Simulation summary

## polar orthorhombic hafnium dioxide (Pca2$_{1}$), Nb incorporated on the Hf sublattice
r2SCAN with HSE06 band edges results
remark: less sure for a partly filled d or f shell; an unsure finite-size correction; the carriers may be the host's own; a charge may not be stable; the host's gap may be too narrow; this method missed its lab check
ε(4−/5−) − E$_{v}$: 5.59 eV
E$_{c}$ − ε(4−/5−): 0.49 eV

## 4H-SiC (P63mc), interstitial Cu
HSE06 + a hydrogenic model with r2SCAN's band mass results
remark: a lower state may be missing; less sure for a partly filled d or f shell; the host's gap may be too narrow; this method missed its lab check
ε(1+/0) − E$_{v}$: 3.09 eV
E$_{c}$ − ε(1+/0): 0.05 eV